DFT results

| Crystal | Symmetry | Method | Powder d [pm/V] | Largest d with pump and harmonic polarised alike [pm/V] | Miller ratio [pm/V] |
|---|---|---|---|---|---|
| TlSb4F13 | I-4 | r²SCAN | 0.18 | 0.25 | 0.033 |